DFT results

Within MACE-MPA-0 (machine-learned potential), a V(Te)⁰ center (site 1 of 3) in ordered MoS₀.₅Te₁.₅ (P3m1, no. 156) (24-site supercell, all Δμ = 0 relative to the elemental phases) (remark: doubtful: it includes the strain energy of another functional's geometry) is found to have an E_f of 2.04 eV.
Within MACE-MPA-0 (machine-learned potential), a V(O)⁰ center (site 1 of 4) in CaGa₄O₇ (C2/c, no. 15) (24-site supercell, all Δμ = 0 relative to the elemental phases) is found to have an E_f of 4.17 eV.
Within LDA, a V(Si)⁰ center (next to 2 Ge and 2 Si) in ordered Si₀.₅Ge₀.₅ (Pmc2₁, no. 26) (Ge-rich limit, 24-atom supercell) is found to have an E_f of 2.58 eV.
A V(Ge)⁰ center in WMoGeSi₃ (Amm2, no. 38) (36-site supercell, all Δμ = 0 relative to the elemental phases) was studied in PBE, where its E_f equals 1.90 eV.
A neutral Sb vacancy (next to 3 Ga and 1 In) in InGa2Sb3 (P3m1) (24-atom cell, from the pure elements) was studied in PBE, where its E_f equals 2.14 eV.
Within r2SCAN, a neutral Mg vacancy (site 1 of 2) in MgZn3O4 (Cm) (32-atom cell, from the pure elements) (remark: doubtful: it includes the strain energy of another functional's geometry) is found to have an E_f of 8.61 eV.
Within PET-OMAD-S (machine-learned potential), a Ta(Zr)⁰ center in ZrTaC₂ (R3̄m, no. 166) (28-site supercell, all Δμ = 0 relative to the elemental phases) is found to have an E_f of 0.77 eV.
A V(Ti)⁰ center in BaTiO₃ (barium titanium oxide) (Cmm2, no. 35) (biaxially strained by +2.4% in the (110) plane, supercell of 30 atoms, pure-element chemical potentials) was studied in r2SCAN (remark: doubtful: it includes the strain energy of another functional's geometry), where its E_f equals 14.44 eV.
Within PET-OMat-S (machine-learned potential), a Si(Be)⁰ center in chalcopyrite BeSiAs₂ (32-site supercell, all Δμ = 0 relative to the elemental phases) is found to have an E_f of 2.19 eV.
Within optB88-vdW, a neutral Cu vacancy in CaCuO2 (P4/mmm) (32-atom cell, from the pure elements) (remark: doubtful: it includes the strain energy of another functional's geometry) is found to have an E_f of 1.15 eV.
A V(Hf)⁰ center in ferroelectric orthorhombic hafnium dioxide (O-rich limit, 24-atom supercell) was studied in PBE (remark: doubtful: it includes the strain energy of another functional's geometry), where its E_f equals 5.03 eV.
Within MACE-MPA-0 (machine-learned potential), a V(Ti)⁰ center in Ti₂CN (R3̄m, no. 166) (28-site supercell, all Δμ = 0 relative to the elemental phases) is found to have an E_f of 5.81 eV.
A Cuᵢ⁰ center in ScInO₃ (R3c, no. 161) (40-site supercell, all Δμ = 0 relative to the elemental phases) was studied in MACE-MPA-0 (machine-learned potential), where its E_f equals 2.89 eV.
A neutral N vacancy (site 3 of 6) in GaAl5N6 (Cm) (36-atom cell, from the pure elements) was studied in SevenNet-0 (machine-learned potential), where its E_f equals 6.09 eV.
Within PBEsol, a Liᵢ⁰ center in Ga₂AlAs₃ (P3m1, no. 156) (36-site supercell, all Δμ = 0 relative to the elemental phases) (remark: doubtful: it includes the strain energy of another functional's geometry) is found to have an E_f of -0.10 eV.
Within rev-vdW-DF2, a Pd(Ta)⁰ center in Ta₂PdSe₆ (C2/m, no. 12) (27-site supercell, all Δμ = 0 relative to the elemental phases) is found to have an E_f of 3.07 eV.
Within PBEsol, a V(B)⁰ center in w-boron nitride (P6₃mc, no. 186) (B-rich limit, 36-atom supercell) is found to have an E_f of 8.11 eV.
A V(Mg)⁰ center (site 2 of 3) in Mg₆ZnO₇ (C2/m, no. 12) (42-site supercell, all Δμ = 0 relative to the elemental phases) was studied in PBEsol, where its E_f equals 8.07 eV.
Within PET-OMat-S (machine-learned potential), a Se(S)⁰ center in CdZnSSe (Pmc2₁, no. 26) (32-site supercell, all Δμ = 0 relative to the elemental phases) is found to have an E_f of 0.10 eV.
A neutral Cd vacancy in spinel CdCr2Se4 (Fd-3m) (28-atom cell, from the pure elements) was studied in MACE-MPA-0 (machine-learned potential), where its E_f equals 1.36 eV.
An Al(P)⁰ center in In₃AlPAs₃ (P3m1, no. 156) (32-site supercell, all Δμ = 0 relative to the elemental phases) was studied in PBE+D3(BJ) (remark: doubtful: it includes the strain energy of another functional's geometry), where its E_f equals 2.91 eV.
Within r2SCAN, a V(Ag)⁰ center in B2 ScAg (Sc-rich limit, 32-atom supercell) is found to have an E_f of 0.91 eV.
A V(Ga)⁰ center in ordered Ga₀.₅Al₀.₅N (P3m1, no. 156) (36-site supercell, all Δμ = 0 relative to the elemental phases) was studied in PW91 (remark: doubtful: it includes the strain energy of another functional's geometry), where its E_f equals 7.00 eV.
Within PBEsol, a neutral S vacancy in a sheet of WSSe (36-atom cell, from the pure elements) (remark: doubtful: it includes the strain energy of another functional's geometry) is found to have an E_f of 3.68 eV.